First-principles data

formula & symmetry & functional & volume [Å³/atom] \\
\hline
LuAlSi & No. 63 & DFT (r2SCAN) & 18.3 \\